First-principles data

HSE06 hybrid DFT run on trigonal MgSr₂H₆ in P-3m1, #164 finished: theoretical E_gap = 3.72 eV